When gaseous GeCl(NH2)3 (name: triaminochlorogermane) is calculated with binary-encounter-Bethe (BEB) theory on Hartree-Fock orbitals with an ωB97M-V threshold (remark: not checked against measurements), the total electron impact ionisation cross-section at 12 eV is 0.339 Å², the total electron impact ionisation cross-section at 15 eV is 1.64 Å², the total electron impact ionisation cross-section at 20 eV is 4.48 Å², the total electron impact ionisation cross-section at 30 eV is 8.76 Å², the total electron impact ionisation cross-section at 50 eV is 12.5 Å² and the total electron impact ionisation cross-section at 70 eV is 13.3 Å². When the aqueous equilibrium [Pd(H2O)4]²⁺ + C2H2N3⁻ ⇌ [Pd(C2H3N3)(OH)(H2O)2]⁺ + H2O (ligand, in any protonation state: 1,2,4-triazole) is calculated with DLPNO-CCSD(T)/CBS//B3LYP-D4 plus ωB97M-V/SMD solvation with no outer waters (remark: the same calculation in ωB97M-V/SMD missed its lab check; the method's mean absolute error on like measurements is 9.5 log units), the log K for binding at 25 °C is 25.4.